MgZnInAl2 (space group I4mm, #107) by PET-OMAD-S (machine-learned potential) → ΔHf 0.03 eV atom⁻¹